compound & symmetry & system & theory & atomic volume [Å³/atom] \\
\hline
C2H4S2 & Pna2_1, #33 & under 3 GPa & vdW-DF & 12.4 \\